DFT results

HSE06 run on chalcopyrite zinc silicon phosphide (I-42d, no. 122), temperature: 300 finished: lattice thermal conductivity along the c axis at 300 K (BTE, HSE06) = 28.00 W/(m·K)
HSE06 run on As1 Be1 Li1 (P4/nmm, no. 129), temperature: 300 finished: lattice thermal conductivity along the c axis at 300 K (BTE, HSE06) = 5.11 W/(m·K)
HSE06 run on Li2O (Fm-3m), temperature: 300 finished: lattice thermal conductivity along the c axis at 300 K (BTE, HSE06) = 20.72 W/(m·K)
HSE06 run on Ag1 O8 Tm1 W2 (I-4, no. 82), temperature: 300 finished: lattice thermal conductivity along the c axis at 300 K (BTE, HSE06) = 1.50 W/(m·K)
HSE06 run on Mg1 O2 Zn1 (Pna2₁, no. 33), temperature: 300 finished: lattice thermal conductivity along the c axis at 300 K (BTE, HSE06) = 29.53 W/(m·K)
HSE06 run on Zn2SnGeP4 (I-4), temperature: 300, grain: 2 finished: lattice thermal conductivity along the c axis at 300 K (BTE, HSE06) = 33.01 W/(m·K)
HSE06 run on BaMg3GeN4 (P-1), temperature: 300 finished: lattice thermal conductivity along the c axis at 300 K (BTE, HSE06) = 4.89 W/(m·K), increase in lattice thermal conductivity on isotopic purification at 300 K (HSE06) = 1.4 %
HSE06 run on BiAlTeO6 (P312), temperature: 300 finished: lattice thermal conductivity along the c axis at 300 K (BTE, HSE06) = 4.84 W/(m·K)
HSE06 run on Ba3 O7 Sr4 (R-3m, no. 166), temperature: 300 finished: lattice thermal conductivity along the c axis at 300 K (BTE, HSE06) = 3.17 W/(m·K)
HSE06 run on AgCuHgGeTe4 (I-4), temperature: 300 finished: lattice thermal conductivity along the c axis at 300 K (BTE, HSE06) = 1.47 W/(m·K)
HSE06 run on Al1 Li1 O4 Ti1 (Imma, no. 74), temperature: 300 finished: lattice thermal conductivity along the c axis at 300 K (BTE, HSE06) = 4.23 W/(m·K)
HSE06 run on Ga2 Ge1 Mg1 N4 (Pmn2₁, no. 31), temperature: 300 finished: lattice thermal conductivity along the c axis at 300 K (BTE, HSE06) = 97.49 W/(m·K)